First-principles data

DFT-r2SCAN run on Cs₄Au₇Sn₂ (R-3m) finished: formation energy = -0.42 eV per atom
DFT-r2SCAN run on ScHTe (P-6m2) finished: formation energy = -1.05 eV per atom
r2SCAN+rVV10 run on KBH₄ (P6₃mc) finished: formation energy = -0.45 eV per atom [expt.: KBH4 (Fm-3m): formation enthalpy -227.4 kJ/mol, or -0.3928 eV/atom (298 K)]
BEEF-vdW run on Ca(IO₃)₂ (P2₁) finished: formation energy = -1.07 eV per atom [expt.: Ca(IO3)2 (P21/c): formation enthalpy -239.6 kcal/mol (298 K)]
DFT-PBEsol run on ScAgAu (I4mm) finished: formation energy = -0.63 eV per atom
r2SCAN+U run on Li₅Cu₃Co₂O₁₀ (R-3m) finished: formation energy = -1.48 eV per atom
DFT-r2SCAN run on Sr2AlSbO6 (I4/m) finished: formation energy = -2.79 eV per atom
DFT-r2SCAN run on TaNb₂InC₂ (P6₃/mmc) finished: formation energy = -0.61 eV per atom